{"formula": "KNaTl2I4", "sg": "P2/m", "xc": "r2SCAN+rVV10", "mean electron effective mass [electron masses]": 0.56}
{"formula": "CuNa₂O₂", "sg": "Immm", "xc": "r2SCAN meta-GGA", "mean electron effective mass [electron masses]": 1.80}
{"formula": "CoFe₂O₂₄P₆V₃", "sg": "P1", "xc": "r2SCAN+U", "mean electron effective mass [electron masses]": 32.00}
{"formula": "Cl₂Pb₃Te₂", "sg": "C2/m", "xc": "r2SCAN+rVV10", "mean electron effective mass [electron masses]": 0.27}
{"formula": "Rb2VSe2S", "sg": "C2/m", "xc": "r2SCAN+rVV10", "mean electron effective mass [electron masses]": 2.70}
{"formula": "Y6TaO12", "sg": "R-3", "xc": "r2SCAN meta-GGA", "mean electron effective mass [electron masses]": 6.50}
{"formula": "CuPSe₃Tl", "sg": "P2₁/c", "xc": "r2SCAN meta-GGA", "mean electron effective mass [electron masses]": 0.58}
{"formula": "Rb₃Se₈TiY₃", "sg": "R3̄m", "xc": "r2SCAN+rVV10", "mean electron effective mass [electron masses]": 2.20}